Simulation summary

| compound | system | functional | remark | result |
|---|---|---|---|---|
| the aqueous cleavage of the Si-O bond of SiF2-O in the ring SiF2O(SiH2O) (a cluster model of strained SiO2) by F⁻ | 3 further explicit waters, etchant at 1 mol/L, associative path | r2SCAN-D4/SMD//B3LYP-D4 | this method missed its lab check; rough, as its top isn't a saddle | Gibbs energy barrier at 25 °C (largest rise from the reactants or any minimum reached first) 36.4 kJ/mol; log10 of the Eyring rate per bond in s⁻¹ (25 °C, 1 mol/L of etchant) 6.4 |
| aqueous cleavage of the Si-Si bond of Si(OH)-Si at a corner of a ten-atom cage cut from silicon and capped with H, as on a (111) face (a cluster model of silicon) by water | pure water, 3 explicit water molecules added, via the associative pathway | ωB97M-V/C-PCM//B3LYP-D4 | this method missed its lab check | Gibbs energy barrier at 25 °C (largest rise from the reactants or any minimum reached first) 113.6 kJ/mol; log10 of the Eyring rate per bond in s⁻¹ (25 °C, in pure water) -7.1 |
| the aqueous cleavage of the Si-N bond of Si(NH2)3-NHSiH3 (a cluster model of silicon nitride) by HCl | 3 further explicit waters, etchant at 1 mol/L, its parts already together, associative path | r2SCAN-D4/SMD//B3LYP-D4 | this method missed its lab check; probably overstates the barrier, as another protonated group would leave first; ωB97M-V's Si-N barriers are far below those from measured etch rates | Gibbs energy barrier at 25 °C (largest rise from the reactants or any minimum reached first, even off the path) 140.0 kJ/mol; log10 of the Eyring rate per bond in s⁻¹ (25 °C, 1 mol/L of preassociated etchant) -11.7 |
| the aqueous cleavage of the Si-N bond of Si(NHSiH3)2(OH)-NHSiH3 (a cluster model of silicon nitride) by HF2⁻ | 3 further explicit waters, etchant at 1 mol/L, associative path | LC-ωPBE-D3(BJ)/SMD//B3LYP-D4 | this method missed its lab check; ωB97M-V's Si-N barriers are far below those from measured etch rates | Gibbs energy barrier at 25 °C (largest rise from the reactants or any minimum reached first) 61.3 kJ/mol; log10 of the Eyring rate per bond in s⁻¹ (25 °C, 1 mol/L of etchant) 2.0 |
| neutral aqueous hydrolysis of Ge(SiH3)(OH)2–SiH3 (a cluster mimicking SiGe) at the Ge–Si bond | pure water, 3 explicit water molecules added, via the associative pathway | r2SCAN-D4/SMD//B3LYP-D4 | this method missed its lab check; ωB97M-V's barriers for Ge and SiGe are far above those from measured etch rates | Gibbs energy barrier at 25 °C (largest rise from the reactants or any minimum reached first) 147.4 kJ/mol; log10 of the Eyring rate per bond in s⁻¹ (25 °C, in pure water) -13.0 |
| the aqueous cleavage of the Si-N bond of Si(NH2)2-NH in the ring Si(NH2)2NH(SiH2NH) (a cluster model of silicon nitride) by F⁻ | 3 further explicit waters, etchant at 1 mol/L, associative path | ωB97M-V/C-PCM//B3LYP-D4 | this method missed its lab check; ωB97M-V's Si-N barriers are far below those from measured etch rates | Gibbs energy barrier at 25 °C (largest rise from the reactants or any minimum reached first) 57.9 kJ/mol; log10 of the Eyring rate per bond in s⁻¹ (25 °C, 1 mol/L of etchant) 2.7 |
| Si–O bond cleavage in Si(OH)F2-OSiH3 (a cluster model of SiO2) by H3PO4 together with H3O⁺ in aqueous solution | associative mechanism, 3 additional explicit waters, preformed etchant complex at 1 mol/L | r2SCAN-D4/SMD//B3LYP-D4 | this method missed its lab check | Gibbs energy barrier at 25 °C (largest rise from the reactants or any minimum reached first) 53.4 kJ/mol; log10 of the Eyring rate per bond in s⁻¹ (25 °C, 1 mol/L of preassociated etchant) 3.4 |
| reaction Si(GeH3)(OH)2-GeH3 + HF + HCl (aq, Si-Ge cleavage, SiGe cluster model) | associative mechanism, 3 additional explicit waters, preformed etchant complex at 1 mol/L | r2SCAN-D4/SMD//B3LYP-D4 | this method missed its lab check; ωB97M-V's barriers for Ge and SiGe are far above those from measured etch rates | Gibbs energy barrier at 25 °C (largest rise from the reactants or any minimum reached first) 69.0 kJ/mol; log10 of the Eyring rate per bond in s⁻¹ (25 °C, 1 mol/L of preassociated etchant) 0.7 |
| HF-induced Si–C bond rupture in SiF3-CH(SiH3)2 (a molecular model of SiC or SiCO) in aqueous media | 3 additional explicit water molecules, 1 M etchant, associative pathway, not the lowest path found | ωB97M-V/SMD//B3LYP-D4 | this method missed its lab check | Gibbs energy barrier at 25 °C (largest rise from the reactants or any minimum reached first) 149.3 kJ/mol |
| the aqueous cleavage of the Ge-H bond of GeH(GeH3)2-H (a cluster model of germanium) by OH⁻ | 6 further explicit waters, etchant at 1 mol/L, an alternative to the lowest path found, direct path with no adduct | ωB97M-V/C-PCM//B3LYP-D4 | this method missed its lab check; ωB97M-V's barriers for Ge and SiGe are far above those from measured etch rates | Gibbs energy barrier at 25 °C (largest rise from the reactants or any minimum reached first) 133.3 kJ/mol |
| aqueous cleavage of the Zn-O bond of Zn(OH)(H2O)2-OSn(OH)3 (a cluster model of an oxide of In, Ga, Zn or Sn, such as IGZO or ITO) by water | neat H₂O, hydrolytic route, 3 added explicit H₂O | ωB97M-V/SMD//B3LYP-D4 | this method missed its lab check; the metal has fewer neighbors than in many solids, so may react far more easily than its film; the metal may hold too few waters; ωB97M-V's barriers on metals are below measured ones; forms with a further bridge, which can be much lower, were left out | Gibbs energy barrier at 25 °C (largest rise from the reactants or any minimum reached first) 24.2 kJ/mol; log10 of the Eyring rate per bond in s⁻¹ (25 °C, in pure water) 8.5 |
| the aqueous cleavage of the B-F bond of [BF3-F]⁻ by acid hydrolysis with H3O⁺ | 3 further explicit waters, etchant at 1 mol/L, direct path with no adduct | PBE0-D3(BJ)/SMD//B3LYP-D4 | this method missed its lab check | Gibbs energy barrier at 25 °C (largest rise from the reactants or any minimum reached first) 126.3 kJ/mol; log10 of the Eyring rate per bond in s⁻¹ (25 °C, 1 mol/L of etchant) -9.3 |
| the aqueous cleavage of the Si-O bond of SiH2(OSiH3)-OSiH3 (a cluster model of hydrogen silsesquioxane) by acid hydrolysis with H3O⁺ | 3 further explicit waters, etchant at 1 mol/L, associative path | PBE0-D3(BJ)/SMD//B3LYP-D4 | this method missed its lab check; probably too high, as the hydronium must stay beside the bond | Gibbs energy barrier at 25 °C (largest rise from the reactants or any minimum reached first) 79.6 kJ/mol; log10 of the Eyring rate per bond in s⁻¹ (25 °C, 1 mol/L of etchant) -1.1 |
| Si–O bond-breaking step in the wet etching of SiO2 (modeled by the Si(OH)2F-OSiH3 cluster) by aqueous HO2⁻ with retention of the etchant's O–O bond | associative pathway, 3 additional explicit waters, etchant concentration 1 mol/L | r2SCAN-D4/SMD//B3LYP-D4 | this method missed its lab check | Gibbs energy barrier at 25 °C (largest rise from the reactants or any minimum reached first) 61.8 kJ/mol; log10 of the Eyring rate per bond in s⁻¹ (25 °C, 1 mol/L of etchant) 2.0 |
| splitting of the SiF-Si bond by HF2⁻ beneath the dimer of a water-solvated nine-atom Si(100) cage with dangling bonds saturated by hydrogen | associative pathway, 3 additional explicit waters, etchant concentration 1 mol/L | PBE0-D3(BJ)/SMD//B3LYP-D4 | this method missed its lab check; rough, as its top isn't a saddle; B3LYP-D4 and ωB97M-V disagree, so the saddle may be misplaced | Gibbs energy barrier at 25 °C (largest rise from the reactants or any minimum reached first) 84.7 kJ/mol; log10 of the Eyring rate per bond in s⁻¹ (25 °C, 1 mol/L of etchant) -2.0 |
| SiH(GeH3)2-H + CH3CO3H reaction in water (Si-H bond oxidation, SiGe cluster model) | etchant conc. 1 M, single-step oxidation, 3 added explicit H₂O | LC-ωPBE-D3(BJ)/SMD//B3LYP-D4 | this method missed its lab check; B3LYP-D4 and ωB97M-V disagree, so the saddle may be misplaced | Gibbs energy barrier at 25 °C (largest rise from the reactants or any minimum reached first) 163.9 kJ/mol; log10 of the Eyring rate per bond in s⁻¹ (25 °C, 1 mol/L of etchant) -15.9 |
| the aqueous cleavage of the Si-C bond of Si(CH3)2(OH)-CH3 (a cluster model of a low-k organosilicate) by OH⁻ | 3 further explicit waters, etchant at 1 mol/L, direct path with no adduct | r2SCAN-D4/SMD//B3LYP-D4 | this method missed its lab check; B3LYP-D4 and ωB97M-V disagree, so the saddle may be misplaced | Gibbs energy barrier at 25 °C (largest rise from the reactants or any minimum reached first) 147.8 kJ/mol; log10 of the Eyring rate per bond in s⁻¹ (25 °C, 1 mol/L of etchant) -13.1 |
| reaction of the HF2⁻ anion with GeH2(OH)–SiH3 (model compound for SiGe) that cleaves the Ge–Si linkage in water | 1 M etchant, +3 explicit H2O, direct reaction, no adduct formed | PBE0-D3(BJ)/SMD//B3LYP-D4 | this method missed its lab check; ωB97M-V's barriers for Ge and SiGe are far above those from measured etch rates | Gibbs energy barrier at 25 °C (largest rise from the reactants or any minimum reached first) 143.1 kJ/mol; log10 of the Eyring rate per bond in s⁻¹ (25 °C, 1 mol/L of etchant) -12.3 |
| aqueous etching reaction in which HF acts with H3PO4 to split the Si–N bond of Si(OH)3-NHSiH3 (a model cluster for Si3N4) | associative mechanism, 3 additional explicit waters, preformed etchant complex at 1 mol/L | ωB97M-V/C-PCM//B3LYP-D4 | this method missed its lab check; ωB97M-V's Si-N barriers are far below those from measured etch rates | Gibbs energy barrier at 25 °C (largest rise from the reactants or any minimum reached first) 49.1 kJ/mol; log10 of the Eyring rate per bond in s⁻¹ (25 °C, 1 mol/L of preassociated etchant) 4.2 |
| aqueous cleavage of the Ge-Si bond of Ge(OSiH3)3-SiH3 (a cluster model of SiGe under its native oxide) by HF | 1 M etchant, +3 explicit H2O, direct reaction, no adduct formed | r2SCAN-D4/SMD//B3LYP-D4 | this method missed its lab check; ωB97M-V's barriers for Ge and SiGe are far above those from measured etch rates | Gibbs energy barrier at 25 °C (largest rise from the reactants or any minimum reached first) 168.1 kJ/mol; log10 of the Eyring rate per bond in s⁻¹ (25 °C, 1 mol/L of etchant) -16.7 |
| cleavage of the SiH2-Si backbond by OH⁻ in water on an edge of the H-capped Si10 cage model of Si(100) | associative pathway, 3 additional explicit waters, etchant concentration 1 mol/L | LC-ωPBE-D3(BJ)/SMD//B3LYP-D4 | this method missed its lab check | Gibbs energy barrier at 25 °C (largest rise from the reactants or any minimum reached first) 67.5 kJ/mol; log10 of the Eyring rate per bond in s⁻¹ (25 °C, 1 mol/L of etchant) 1.0 |
| Si–O bond cleavage in Si(OH)3-OH by H2O in the aqueous phase | pure water, 3 explicit water molecules added, via the associative pathway | LC-ωPBE-D3(BJ)/SMD//B3LYP-D4 | this method missed its lab check | Gibbs energy barrier at 25 °C (largest rise from the reactants or any minimum reached first) 92.5 kJ/mol; log10 of the Eyring rate per bond in s⁻¹ (25 °C, in pure water) -3.4 |
| the aqueous cleavage of the Ge-N bond of Ge(OH)3-NHGeH3 (a cluster model of germanium oxynitride) by OH⁻ | 3 further explicit waters, etchant at 1 mol/L, associative path | r2SCAN-D4/SMD//B3LYP-D4 | this method missed its lab check | Gibbs energy barrier at 25 °C (largest rise from the reactants or any minimum reached first) 27.5 kJ/mol; log10 of the Eyring rate per bond in s⁻¹ (25 °C, 1 mol/L of etchant) 8.0 |
| Si-O bond breaking by HF(aq) in SiO2 modeled as a Si(OSiH3)F2-OSiH3 cluster | no further explicit waters, etchant at 1 mol/L, associative path | r2SCAN-D4/SMD//B3LYP-D4 | this method missed its lab check | Gibbs energy barrier at 25 °C (largest rise from the reactants or any minimum reached first) 99.4 kJ/mol; log10 of the Eyring rate per bond in s⁻¹ (25 °C, 1 mol/L of etchant) -4.6 |